{"compound": "InGaZnO4 with an amorphous structure", "system": "O atom (bonded to 3 In and 1 Ga; 3.62 Å from the defect) at an O vacancy holding one H (charge +1; as H on metal; the missing O was bonded to 1 In, 1 Ga and 2 Zn; nearest metals Ga at 2.0 Å, Zn at 2.2 Å, Zn at 2.4 Å, In at 3.0 Å and Ga at 3.1 Å)", "method": "HSE06 on r²SCAN geometries", "remark": "such values missed their lab check; a learned potential made the glass", "quadrupole coupling C_Q of ¹⁷O [MHz]": -2.56}